| Formula | Symmetry | Case | Theory | Computed band gap Eg [eV] |
|---|---|---|---|---|
| Zn₅MgTe₆ | P3m1 | (101̄0)-plane biaxial strain: +0.8% | TPSSh | 2.02 |